Computed values

crystal; case; method; remark; bonded C–H distance [Å]; d_C-C [Å]; bond length between adsorbate C and surface Ir [Å]; height z (z = 0 at the top heavy atom of the adsorbate-free surface) [Å]
Ir(111) surface with a 1/4 ML (2×2) oxygen overlayer in fcc hollow sites; "C atom (bonded to H and 2 C, and to Ir of the surface; one of 4 alike) of intact adsorbed aniline, coverage 0.98 per nm²"; r2SCAN+rVV10; a bond of the surface opens; 1.09; 1.47; 2.13; 0.8